r2SCAN+D4 predicts that ordered Rb0.75K0.25CuO in Imm2 has a ΔE_mix vs. Cmcm KCuO and Cmcm RbCuO of 4.418 meV atom⁻¹.